At the RPBE level, the (0001) face of Li₄Mg (space group R-3m) shows a DFT (RPBE) adsorption energy for H* of -0.49 eV. At the RPBE level, the (001) surface of HfTaSe (space group P4/nmm) shows a DFT (RPBE) adsorption energy for H* of 0.81 eV. At the RPBE level, the (0001) face of Ni₂TiSi (space group P6₃/mmc) shows a DFT (RPBE) adsorption energy for H* of -0.72 eV, a ΔE_OH* (RPBE) of -1.95 eV and a RPBE ΔΔE_ads (H − OH) of 1.24 eV. At the RPBE level, the (111) surface of NpPd7 (space group Fm-3m) shows a DFT (RPBE) adsorption energy for H* of -0.47 eV, a DFT (RPBE) adsorption energy for O* of -0.50 eV and a difference in energy of adsorption (H minus O) at the GGA-RPBE level of 0.03 eV. According to RPBE, the (001) face of CaNi₂O₃(O₂) (space group Pmmn) has a DFT (RPBE) adsorption energy for H* of -1.14 eV. According to RPBE, the (112) surface of BaMg6Zn2 (space group P4/mmm) has a DFT (RPBE) adsorption energy for H* of -0.13 eV. At the RPBE level, the (0001) face of Ba₂Ca₄Co₆I₃ (space group P-6m2) shows a DFT (RPBE) adsorption energy for H* of -0.34 eV, a DFT (RPBE) adsorption energy for S* of -1.513 eV and a difference in energy of adsorption (H minus S) at the GGA-RPBE level of 1.17 eV. At the RPBE level, the (10-10) face of Zr₅BSb₃ (space group P6₃/mcm) shows a DFT (RPBE) adsorption energy for H* of -0.721 eV. According to RPBE, the (001) face of Ba₂Sn (space group Pnma) (remark: relaxed again to a volume 9% larger than its try's) has a DFT (RPBE) adsorption energy for H* of 0.02 eV, a ΔE_OH* (RPBE) of -1.44 eV and a RPBE ΔΔE_ads (H − OH) of 1.46 eV. According to RPBE, Hf₃CuSi₃ (space group C2/m) (remark: −0.65 eV on another face) has a DFT (RPBE) adsorption energy for H* of -0.352 eV. According to RPBE, the (001) face of Y₄ZrN₅ (space group I4/m) has a DFT (RPBE) adsorption energy for H* of 0.11 eV. At the RPBE level, the (001) face of Ca₂Pd₆Sb (space group C2/m) shows a DFT (RPBE) adsorption energy for H* of -0.484 eV, a ΔE_CO* (RPBE) of -1.59 eV and a RPBE ΔΔE_ads (H − CO) of 1.11 eV. At the RPBE level, the (0001) surface of SmLu3 (space group P63/mmc) shows a DFT (RPBE) adsorption energy for H* of -0.88 eV, a DFT (RPBE) adsorption energy for O* of -3.39 eV and a difference in energy of adsorption (H minus O) at the GGA-RPBE level of 2.52 eV. According to RPBE, the (111) face of L12 Pd₃Pb has a DFT (RPBE) adsorption energy for H* of -0.51 eV. According to RPBE, the (10-14) face of BaGaGe (space group P6₃/mmc) has a DFT (RPBE) adsorption energy for H* of -0.133 eV, a ΔE_CO* (RPBE) of -0.21 eV and a RPBE ΔΔE_ads (H − CO) of 0.07 eV. According to RPBE, the (0001) face of Mg₂Co₂I (space group P6₃/mmc) has a DFT (RPBE) adsorption energy for H* of -0.14 eV, a DFT (RPBE) adsorption energy for S* of -1.245 eV and a difference in energy of adsorption (H minus S) at the GGA-RPBE level of 1.11 eV. According to RPBE, the (101) face of orthorhombic platinum silicide has a DFT (RPBE) adsorption energy for H* of -0.26 eV. At the RPBE level, the (001) face of Ba₄PdIn₃ (space group Pmm2) (remark: relaxed again to a c axis 7% longer than its try's) shows a DFT (RPBE) adsorption energy for H* of -0.29 eV. At the RPBE level, the (101) surface of FeSn2 (space group I4/mcm) shows a DFT (RPBE) adsorption energy for H* of 0.12 eV, a DFT (RPBE) adsorption energy for S* of -0.59 eV and a difference in energy of adsorption (H minus S) at the GGA-RPBE level of 0.71 eV. At the RPBE level, the (100) face of monoclinic zinc diarsenide (remark: relaxed again to a volume 9% larger than its try's) shows a DFT (RPBE) adsorption energy for H* of 1.04 eV. At the RPBE level, the (001) face of Tb₂Ni₂Zn (space group Immm) shows a DFT (RPBE) adsorption energy for H* of -0.32 eV. According to RPBE, the (112) face of BaPtGaSn₂ (space group I4mm) has a DFT (RPBE) adsorption energy for H* of -0.04 eV, a ΔE_OH* (RPBE) of -0.53 eV and a RPBE ΔΔE_ads (H − OH) of 0.50 eV. At the RPBE level, the (001) face of Mn₃Ni₁₂Sb (space group P4/mmm) shows a DFT (RPBE) adsorption energy for H* of -0.219 eV, a ΔE_CO* (RPBE) of -1.11 eV and a RPBE ΔΔE_ads (H − CO) of 0.90 eV. According to RPBE, the (111) face of Lu₂Ni₂₁B₆ (space group Fm-3m) has a DFT (RPBE) adsorption energy for H* of -0.56 eV.